First-principles data

MgIn10O16 in R3m | r²SCAN | energy of formation -1.83 eV/atom
AsC$_{2}$Sc$_{4}$ in No. 63 | r²SCAN | density 4.10 g/cm³ | energy above competing phases -32 meV/atom | cohesive energy 5.83 eV/atom | states at Fermi level 0.17 per eV per atom
Ga$_{2}$Mg$_{2}$S$_{5}$ in No. 164 | r²SCAN+rVV10 | lattice thermal conductivity along a at 300 K by the Boltzmann equation in r2SCAN 14.12 W/(m K) | lattice thermal conductivity along b at 300 K by the Boltzmann equation in r2SCAN 14.12 W/(m K) | lattice thermal conductivity along c at 300 K by the Boltzmann equation in r2SCAN 1.49 W/(m K) | free path beyond which half of the heat is carried at 300 K by the Boltzmann equation in r2SCAN 42.0 nm | mean lattice thermal conductivity with one isotope of each element at 300 K by the Boltzmann equation in r2SCAN 10.16 W/(m K) | share of the heat-carrying phonons' scattering that is by four-phonon collisions at 300 K by the Boltzmann equation in r2SCAN 7.2 %
Cu$_{2}$HgSSiTe$_{3}$ in No. 8 | r²SCAN | electronic permittivity 12.22
BeCu$_{2}$SnTe$_{4}$ in No. 121 | r²SCAN | net moment 0.00 μB/atom
Ag$_{5}$Ca$_{2}$ in No. 72 | r²SCAN | ratio of the second-greatest to the greatest of the three principal plasma energies 0.93 | share of sunlight that a flat surface absorbs 22 % | transmittance of daylight through a film 10 nm thick 48 % | plasmonic quality −ε1/ε2 at 633 nm 1.87 | reflectance at 633 nm 79 % | contrast of the reflectance between polarisations at 633 nm 3 points
Ag$_{2}$LaMg$_{4}$ (110) in No. 139 | r²SCAN | surface energy 0.71 J/m2
CsCl-type BeCo | r²SCAN | density 6.63 g/cm³ | energy above competing phases 6 meV/atom | cohesive energy 4.42 eV/atom | states at Fermi level 0.85 per eV per atom; vs measured: density = 6.307 g/cm³ (X-ray density)